Computed values

Formula & System & Functional & Remark & Result \\
\hline
gas-phase reaction Hf(NHMe)(NMe2)3 → Hf(NMe2)3 + NHMe & - & a collision-limit estimate on CCSD(T)//PBE0-D3(BJ) & not checked against measurements & log10 of an upper bound on the high-pressure rate constant in s⁻¹ (200 °C) -27.0; log10 of an upper bound on the high-pressure rate constant in s⁻¹ (300 °C) -19.0; log10 of an upper bound on the high-pressure rate constant in s⁻¹ (400 °C) -13.4 \\
vacuum-separated HfO2 (-101) slab containing 8 cation layers and constructed from the monoclinic structure (space group P21/c) & surface loading of 3 HF for every 35 Å² of each face & r2SCAN+rVV10 & not checked against measurements; sensitive to the arrangement of H & magnitude of the difference between its faces' vacuum levels 0.00 eV; change in ionisation energy from the bare film (from the bulk band edge, mean of both faces) 0.97 eV \\
EtOH adsorbed on bare α-quartz SiO2(0001), closed by siloxane bridges & coverage 0.70 per nm², intact & rev-vdW-DF2//r2SCAN+rVV10 & not checked against measurements & adsorption energy (negative if bound) -0.27 eV \\
Langmuir–Hinshelwood step SiCH3* + H* → CH4* + Si* on Si-terminated NiSi2(111) & - & optB88-vdW//rev-vdW-DF2 & not checked against measurements & reaction energy (each species adsorbed separately) -0.10 eV \\
Pt(CH3)2 + HI → PtH(CH3)2I (gas phase, oxidative addition) & - & CCSD(T)//ωB97X-D3(BJ) & the same calculation in ωB97M-V missed its lab check on transition metals' reaction enthalpies & reaction enthalpy at 298 K -135.5 kJ/mol \\
COOH* → CO* + OH* on the N-terminated ε-TaN(10-11) surface & - & harmonic transition-state theory on RPBE//rev-vdW-DF2 & - & log10 of the forward rate constant in s⁻¹ (200 °C) 5.9; log10 of the forward rate constant in s⁻¹ (300 °C) 7.2; log10 of the forward rate constant in s⁻¹ (400 °C) 8.1; log10 of the backward rate constant in s⁻¹ (300 °C, per site at unit coverages) 0.0 \\
amorphous mixed oxide of indium, gallium and zinc in the atomic proportions 4:2:3 & In atom (bonded to 5 O at 2.06 to 2.52 Å), defect-free, melt-quenched sample 4 & r2SCAN meta-GGA & such values missed their lab check, which had only other elements; a learned potential made the glass & quadrupole coupling C_Q of ¹¹⁵In -211 MHz; field-gradient asymmetry η 0.60 \\
oxygen vacancy (V_O) close to the interface between amorphous HfO2 and amorphous SiO2 & 2.7 Å into the amorphous HfO2 from interface 1, total charge 0, reaction: the O vacancy + H2 → 2 H on its cations & r2SCAN meta-GGA & one path at one site in one model; not checked against measurements & forward barrier 0.12 eV; reverse barrier 2.63 eV; reaction energy (final less initial state) -2.51 eV \\